Crystal	Symmetry	System	Theory	Result
(010) Hf3Ti2TaN6 surface	C2/m	4.7 Å thick	hybrid DFT (HSE06)	density of states within about 0.2 eV of the Fermi energy 0.501 states/eV per atom
(11-20) Mg2Cd3S5 surface	R-3m	7.5 Å thick	hybrid DFT (HSE06)	theoretical Eg (direct) 1.657 eV